We ran rev-vdW-DF2 on outward diffusion of boron at the Si-terminated hexagonal MoSi2(10-11) surface (1.4 B atoms/nm², from the lowest-energy site at a depth of 2.15–4.3 Å to the lowest-energy site within 2.15 Å below the surface) (remark: not checked against measurements; the saddle leads to a state with a displaced host atom; not the effective barrier, as the route passes a lower minimum that would trap the atom) and found that its energy of the saddle point relative to the starting site, without zero-point energy is 0.48 eV. When inward diffusion of O at the Rh(100) surface (1.7 O atoms/nm², from its most stable site up to 2.15 Å deep to that 2.15 to 4.3 Å deep) is calculated with rev-vdW-DF2 (remark: not checked against measurements; the saddle leads to a state with a displaced host atom; not the effective barrier, as the route passes a lower minimum that would trap the atom), the energy of the saddle point relative to the starting site, without zero-point energy is 2.30 eV. When outward diffusion of H at the Co/Si-terminated CoSi2(110) surface (1.2 H atoms/nm², from its most stable site 2.15 to 4.3 Å deep to that up to 2.15 Å deep) is calculated with rev-vdW-DF2 (remark: not checked against measurements; not the effective barrier, as the route passes a lower minimum that would trap the atom), the energy of the saddle point relative to the starting site, without zero-point energy is 0.23 eV. When N diffusion away from the bulk at the Si-terminated PtSi(011) surface (cell convention b < a < c, N, 1.3 nm⁻², most stable site with depth d ≤ 2.37 Å → most stable site on the surface) is calculated with r2SCAN+rVV10 on rescaled rev-vdW-DF2 geometries (remark: not checked against measurements; a whole plane shifted sideways, so it may depend on the slab's size; the saddle leads to a state with a displaced host atom; not the effective barrier, as the route passes a lower minimum that would trap the atom), the energy of the saddle point relative to the starting site, without zero-point energy is 1.55 eV. We ran RPBE on rescaled rev-vdW-DF2 geometries on S ingress at the Si-terminated (111) face of TiSi2 (C54) (axes a < b < c, 1.5 S atoms/nm², from its most stable site up to 2.15 Å deep to that 2.15 to 4.3 Å deep) (remark: not checked against measurements; the clean surface is partly reconstructed; a host atom moved far off its site; metastable, as a structure with a displaced host atom lies lower; the saddle leads to a state with a displaced host atom; not the effective barrier, as the route passes a lower minimum that would trap the atom) and found that its energy of the saddle point relative to the starting site, without zero-point energy is 2.13 eV. We ran r2SCAN+rVV10 on rescaled rev-vdW-DF2 geometries on migration of the O atom deeper into NiSi2 at its Si-terminated (111) surface (5.9 O/nm² (3/cell), weakest-bound adatom, surface → subsurface (≤ 2.58 Å deep), most stable site of each, rest on the surface) (remark: not checked against measurements; the layer reconstructs the surface, and other reconstructions may be lower; metastable, as a structure with a displaced host atom lies lower; the saddle leads to a state with a displaced host atom; not the effective barrier, as the route passes a lower minimum that would trap the atom) and found that its energy of the saddle point relative to the starting site, without zero-point energy is 1.31 eV.